Within r²SCAN, Ga-site Pb (PbGa) in GaInSSe in P-6m2 (Pb doping level: 12.5%) (remark: doubtful: the moment doesn't fit the electron count, so bands are partly filled on this k-mesh) is found to have a net spin moment of the cell of 0.564 μB and a largest spin moment on one atom of 0.083 μB.

Within rev-vdW-DF2, O-site N (NO) in NbOCl3 in P-421m (N doping level: 25%) is found to have a net spin moment of the cell of 0.999 μB and a largest spin moment on one atom of 0.568 μB.

Ti-site vanadium in TiSrO3 in P4/mmm (+1.5% equibiaxial strain parallel to (001), V doping level 25%) was studied in r²SCAN, where its net spin moment of the cell equals 1 μB and its largest spin moment on one atom equals 0.715 μB.

As-site S (SAs) (next to 4 In) in Ga3In3P4As2 in P3m1 (1 out of 6) was studied in GGA-PBE (remark: doubtful), where its net spin moment of the cell equals 0.230 μB and its largest spin moment on one atom equals 0.026 μB.

Sn-site Sb (SbSn) (8-fold site) in Sn2Co3S2 in R-3m (Sb doping level: 12.5%) was studied in r²SCAN, where its net spin moment of the cell equals 11 μB and its largest spin moment on one atom equals 1.246 μB.

A neutral native Zn interstitial (Zn_i) in Zn6STe5 in P-4m2 (24-atom simulation cell) was studied in GGA-PBEsol (remark: doubtful), where its net spin moment of the cell equals 0.203 μB and its largest spin moment on one atom equals 0.049 μB.

Within GGA-PBEsol, Cd-site Ag (AgCd) (site 3 of 4) in ZnCd4MgS6 in P3m1 (1 out of 16) (remark: doubtful: the moment doesn't fit the electron count, so bands are partly filled on this k-mesh) is found to have a net spin moment of the cell of 0.547 μB and a largest spin moment on one atom of 0.108 μB.

Within GGA-PBE, a neutral vacancy on the Si sublattice (VSi) (site 2 of 4) in Ge2Si in P3m1 (36-atom simulation cell) (remark: doubtful) is found to have a net spin moment of the cell of 0.274 μB and a largest spin moment on one atom of 0.013 μB.

Within GGA-PBEsol, Al substituting for Pb in galena (PbS) in Fm-3m (1 in 16) (remark: doubtful: the moment doesn't fit the electron count, so bands are partly filled on this k-mesh) is found to have a net spin moment of the cell of 0.624 μB and a largest spin moment on one atom of 0.131 μB.

Within GGA-PBEsol, N-site Si (SiN) in Li5NCl2 in R-3m (1 out of 4) (remark: doubtful: the moment doesn't fit the electron count, so bands are partly filled on this k-mesh) is found to have a net spin moment of the cell of 0.560 μB and a largest spin moment on one atom of 0.122 μB.

Within revTPSS, Se-site Sb (SbSe) (site 1 of 2) in GaLiSe2 in Pna21 (1 out of 16) is found to have a net spin moment of the cell of 1 μB and a largest spin moment on one atom of 0.308 μB.

Sb substituting for S (next to 3 Sn) in HfSn3S8 in R-3m (1 in 32) was studied in GGA-PBE, where its net spin moment of the cell equals 1 μB and its largest spin moment on one atom equals 0.176 μB.

A neutral vacancy on the Sn sublattice (VSn) (site 1 of 2) in Sn2InCuP4 in I-4 (32-atom simulation cell) was studied in PW91 (remark: doubtful), where its net spin moment of the cell equals 0.386 μB and its largest spin moment on one atom equals 0.018 μB.

Within r2SCAN+D3(BJ), O-site N (NO) (next to 1 Cd and 3 Sn) in Sn2CdO3 in C2/m (1 out of 18) is found to have a net spin moment of the cell of 1 μB and a largest spin moment on one atom of 0.119 μB.

Within GGA-PBEsol, Ga-site Ge (GeGa) (site 1 of 2) in β-Ga2Se3 (Ge doping level: 8.33%) (remark: doubtful) is found to have a net spin moment of the cell of 0.094 μB and a largest spin moment on one atom of 0.011 μB.

A neutral vacancy on the Ge sublattice (VGe) (site 2 of 2) in Ge3Si3N8 in C2 (28-atom simulation cell) was studied in GGA-PBEsol, where its net spin moment of the cell equals 4 μB and its largest spin moment on one atom equals 0.249 μB.

Within DFT-LDA, a neutral vacancy on the N sublattice (VN) in LiNO3 in R-3c (40-atom simulation cell) is found to have a net spin moment of the cell of 1 μB and a largest spin moment on one atom of 0.277 μB.

In-site Pb (PbIn) in InScN2 in R-3m (-2% equibiaxial strain in (0001) ∥ cubic {111}, replacing 1 in every 7) was studied in GGA-PBE (remark: doubtful), where its net spin moment of the cell equals 0.129 μB and its largest spin moment on one atom equals 0.020 μB.

Within GGA-PBE, a neutral vacancy on the O sublattice (VO) (next to 1 W) in MoWO6 in P4/nmm (32-atom simulation cell) (remark: doubtful) is found to have a net spin moment of the cell of 0.129 μB and a largest spin moment on one atom of 0.034 μB.

Within GGA-PBEsol, Ni substituting for Cu in delafossite CuRhO2 in R-3m (1 in 7) is found to have a net spin moment of the cell of 0.934 μB and a largest spin moment on one atom of 0.454 μB.

C substituting for N (site 2 of 2) in β-Si3N4 in P63/m (12.5% C) was studied in DFT-LDA, where its net spin moment of the cell equals 0.986 μB and its largest spin moment on one atom equals 0.698 μB.

A neutral vacancy on the Al sublattice (VAl) in AlBN2 in P-4m2 (32-atom simulation cell) was studied in SCAN, where its net spin moment of the cell equals 3 μB and its largest spin moment on one atom equals 0.493 μB.

As substituting for Te in KBiTe2 in R-3m (under -0.8% of biaxial strain in the (0001) plane, 1 in 14) was studied in GGA-PBE, where its net spin moment of the cell equals 0.992 μB and its largest spin moment on one atom equals 0.151 μB.

Ge-site Al (AlGe) in GeSi11 in P3m1 (1 out of 4) was studied in GGA-PBE (remark: doubtful: the moment doesn't fit the electron count, so bands are partly filled on this k-mesh), where its net spin moment of the cell equals 0.555 μB and its largest spin moment on one atom equals 0.088 μB.

O-site N (N_O) (site 9 of 10) in VNbTa2O10 in Pm (N doping level: 10%) was studied in GGA-PBE (remark: doubtful: the moment doesn't fit the electron count, so bands are partly filled on this k-mesh), where its net spin moment of the cell equals 0.696 μB and its largest spin moment on one atom equals 0.594 μB.

As substituting for Te (next to 3 W) in WMoS3Te in P3m1 (16.7% As) was studied in r²SCAN (remark: doubtful), where its net spin moment of the cell equals 0.377 μB and its largest spin moment on one atom equals 0.086 μB.

Within GGA-PBE, neutral Ag on the As site (AgAs) (next to 6 Ag and 3 Na) in Ag6Sc3Na3As4P2 in P321 (36-atom simulation cell) (remark: doubtful) is found to have a net spin moment of the cell of 0.139 μB and a largest spin moment on one atom of 0.014 μB.

A neutral native Ta interstitial (Ta_i) in NbTaO5 in Pm (28-atom simulation cell) was studied in DFT-LDA (remark: doubtful: the moment doesn't fit the electron count, so bands are partly filled on this k-mesh), where its net spin moment of the cell equals 0.799 μB and its largest spin moment on one atom equals 0.200 μB.

Within GGA-PBE, Te-site Sb (SbTe) (next to 1 Cd and 3 Mg) in MgCdTe2 in P3m1 (1 out of 18) (remark: doubtful: the moment doesn't fit the electron count, so bands are partly filled on this k-mesh) is found to have a net spin moment of the cell of 0.514 μB and a largest spin moment on one atom of 0.101 μB.

Within r2SCAN+rVV10, a neutral H interstitial in CaPbMo2O8 in I-4 (24-atom cell) is found to have a net spin moment of the cell of 1 μB and a largest spin moment on one atom of 0.413 μB.

Within PBEsol+D3, S-site Sb (SbS) (next to 2 Cd and 2 Hg) in HgCd2S3 in Cm (1 out of 15) (remark: doubtful) is found to have a net spin moment of the cell of 0.000 μB and a largest spin moment on one atom of 0.000 μB.

Al-site Si (SiAl) (site 1 of 3) in Al3GaO6 in R3 (Si doping level: 16.7%) was studied in GGA-PBE (remark: doubtful), where its net spin moment of the cell equals 0.440 μB and its largest spin moment on one atom equals 0.200 μB.